First-principles data

At the HSE06 level, Hg$_{3}$GeTe$_{2}$F$_{6}$ (#164) shows a calculated band gap of 3.35 eV.